Computed values

* monoclinic Au4In (C2/m): DFT (r2SCAN) intensity reflection coefficient at 450 nm 60 %, intensity reflection coefficient at 550 nm 73 %, intensity reflection coefficient at 633 nm 77 %, intensity reflection coefficient at 650 nm 78 %
* TiVGeC (P63mc): DFT (r2SCAN) intensity reflection coefficient at 450 nm 46 %, intensity reflection coefficient at 550 nm 49 %, intensity reflection coefficient at 633 nm 48 %, intensity reflection coefficient at 650 nm 48 %
* orthorhombic LaPd6Cu6 (Immm): DFT (r2SCAN) intensity reflection coefficient at 450 nm 52 %, intensity reflection coefficient at 550 nm 54 %, intensity reflection coefficient at 633 nm 58 %, intensity reflection coefficient at 650 nm 59 %
* cubic BaScMg4 (F-43m): DFT (r2SCAN) intensity reflection coefficient at 450 nm 58 %, intensity reflection coefficient at 550 nm 53 %, intensity reflection coefficient at 633 nm 41 %, intensity reflection coefficient at 650 nm 39 %